DFT results

r2SCAN+U, with Ce³⁺ and U = 5 eV run on CeNdAl2O6 [R32], U: 5, valence: 3, element: Ce (remark: with that U on Ce alone) finished: highest filled 4f level in r2SCAN+U = 0.1 eV, lowest empty 4f level in r2SCAN+U = 5.9 eV